DFT results

formula  method  remark  result
junction between β-Ga1.5Al0.5O3 and β-Al1.5In0.25Ga0.25O3 grown on β-Al1.5In0.25Ga0.25O3(−201)  a dielectric-dependent hybrid + spin-orbit coupling  this method failed a lab check: barrier for holes  VBO (β-Ga1.5Al0.5O3 relative to β-Al1.5In0.25Ga0.25O3) 0.096 eV
SrTe(100) (Fm-3m)/CuInS2(110) (I-42d) stack  r²SCAN+rVV10  -  work of interfacial separation 0.48 J/m²; minimum interfacial distance 2.77 Å; interfacial dipole -1.44 eV